With AM05, we obtain for nickel-site silver (AgNi) (next to 3 Al and 9 Ni) in Ni2CuAl (R-3m) (with 25% silver) a density of states N(E) averaged over approximately EF ± 0.4 eV of 0.966 states/eV per atom, a spin polarisation near the Fermi level of -11.58 %, a total spin magnetic moment of the cell of 0.359 μ_B and a maximum atom-resolved spin moment of 0.312 μ_B. With DFT-HSE06, we obtain for lanthanum-site titanium (TiLa) in NaLa2FeO6 (R-3) (1 of 6 replaced) a theoretical energy of the lowest unoccupied state relative to the highest occupied state of 2.019 eV, a total spin magnetic moment of the cell of 8 μ_B and a maximum atom-resolved spin moment of 2.755 μ_B. With DFT-r2SCAN, we obtain for In3Ga4AlP8 (Pm) a theoretical largest spacing between adjacent energy levels near the Fermi level of 1.439 eV and a theoretical energy of the lowest unoccupied state relative to the highest occupied state of 1.439 eV. Calculations on As substituting for S in BaAl2S2Se2 (Cccm) (1 in 8) with optB86b-vdW yield a total spin magnetic moment of the cell of 1.001 μ_B and a maximum atom-resolved spin moment of 0.319 μ_B. Calculations on the (001) surface of InCrO3 (Pnma) (5.2 Å film) with LDA+U (remark: not the ground state) yield an ionization potential (IP) of 5.62 eV. Calculations on the (11-20) surface of SrGa2Si2 (P-3m1) (film 8.4 angstroms in thickness) with DFT-HSE06 yield a theoretical min. direct gap of 0.659 eV. With DFT-r2SCAN, we obtain for Fe6CoGe (C2/m) a net magnetization of 2.22 μ_B/atom. Calculations on the (10-10) surface of Ni2Cu3Al3 (P-62m) (11.2 Å film) with DFT-r2SCAN yield an average distance from each atom to its closest neighbor of 2.451 Å, a slab thickness between the outermost nuclei of 9.909 Å and a shortest interatomic distance d_min of 2.387 Å.